DFT results

## rock-salt ZrN in Fm-3m, -2.4% uniaxial strain along [001], other dimensions held
rSCAN results
density of states within about 0.2 eV of the Fermi level: 0.307 states/eV per atom
mean Fermi velocity: 10.72 10⁵ m/s
energy relative to the unstrained cell: 13.38 meV/atom
uniaxial stress, positive in tension: -15.20 GPa

## Mg2TiSiO6 in R3, rhombohedral
DFT-PBE results
remark: without LO-TO splitting
highest zone-center phonon frequency: 704 cm⁻¹

## ZnCl2 in R-3m, rhombohedral
rVV10 results
elastic constant C33: 31.19 GPa
elastic constant C44: 6.23 GPa
Poisson's ratio (Hill average): 0.312

## YScAlN3 in Imm2, orthorhombic
DFT (r2SCAN) results
remark: doubtful
mean electron effective mass: 0.33 electron masses